{"compound": "IrRuY", "space_group": "Imma", "system": "-3.6% (001) biaxial strain", "method": "MS-PBEl", "remark": "doubtful: the average over energy may be far from the value at the Fermi level itself, and can even change the other way", "D(E) averaged from about 0.2 eV below to about 0.2 eV above E_F [states/eV per atom]": 0.904}
{"compound": "SnSiC2", "space_group": "Pmm2", "method": "r2SCAN+rVV10", "D(E) averaged from about 0.2 eV below to about 0.2 eV above E_F [states/eV per atom]": 0.303, "Fermi-surface average of v_F [10⁵ m/s]": 6.537}
{"compound": "C40 VSi2", "space_group": "P6222", "system": "-0.5% (11-20) biaxial strain", "method": "optB88-vdW", "D(E) averaged from about 0.2 eV below to about 0.2 eV above E_F [states/eV per atom]": 0.563}
{"compound": "WV2HfO10", "space_group": "P4", "system": "at 5 GPa", "method": "DFT-HSE06", "calculated E_g^dir [eV]": 2.559, "median optical transition energy [eV]": 7.699}
{"compound": "C4H8N10O8", "space_group": "P-1", "system": "+1.6% (010) biaxial strain", "method": "r2SCAN+rVV10", "remark": "doubtful", "hole effective mass (harmonic mean over directions) [m₀]": 7.623}
{"compound": "TiScPbBaO6", "space_group": "F-43m", "method": "DFT-r2SCAN", "remark": "doubtful", "net spin moment [Bohr magnetons per atom]": 0.10}
{"compound": "Sr2AlNbO6", "space_group": "Fm-3m", "system": "+2.25% biaxial strain in the (111) plane, other dimensions held", "method": "r2SCAN+rVV10", "remark": "doubtful: the result may have an error that comes from the set-up or the analysis", "average electron effective mass [m₀]": 1.00}
{"compound": "ZnIn5", "space_group": "Pmma", "system": "at the lattice parameters of Mg5Zn", "method": "optPBE-vdW", "calculated E_gap [eV]": 0.00}